crystal, space group, case, functional, remark, "E_terrace − E_step (total energies at the most stable site of each kind, positive if the step is preferred) [eV]", change in step energy per unit length on moving Mg from the terrace to the step [meV/Å], "base-10 logarithm of the occupation of the most favourable step site relative to the most favourable terrace site (dilute Boltzmann approximation, 25 °C)", "base-10 logarithm of the occupation of the most favourable step site relative to the most favourable terrace site (dilute Boltzmann approximation, 200 °C)", "base-10 logarithm of the occupation of the most favourable step site relative to the most favourable terrace site (dilute Boltzmann approximation, 400 °C)"
Cu, Fm-3m, "solute Mg on the (100) surface, unreconstructed, with the step along [011], on the vicinal (9 -1 1) surface with terraces 11.4 Å wide, one Mg per 7.6 Å of step", DFT (PBEsol), the same calculation in r2SCAN+rVV10 missed its lab check; the binding is too near zero to tell its sign, -0.02, 3, -0.3, -0.2, -0.1